monoclinic FeCoSb4 (space group P2/m, No. 10) by DFT-r2SCAN → orbital-resolved DOS at EF for Fe 3d (eV⁻¹ per Fe atom) 0.63, orbital-resolved DOS at EF for Co 3d (eV⁻¹ per Co atom) 0.13, orbital-resolved DOS at EF for Sb 5s (eV⁻¹ per Sb atom) 0.008, orbital-resolved DOS at EF for Sb 5p (eV⁻¹ per Sb atom) 0.094
orthorhombic V2O3F (space group Amm2, No. 38) by r2SCAN+U → magnetization 0.55 T
orthorhombic Sc6Cu5Si (space group Cmmm, No. 65) by DFT-r2SCAN → resistivity × MFP, worst axis 20.1 ×10⁻¹⁶ Ω m²
antiperovskite Lu3AlC (space group Pm-3m) by DFT-r2SCAN → volume per atom 21.0 Å³/atom